Computed values

- ScHf2TaCo8 (R3m): DFT (r2SCAN) states at Fermi level with spin-orbit coupling 0.53 per eV per atom, cohesive energy with spin-orbit coupling 5.26 eV/atom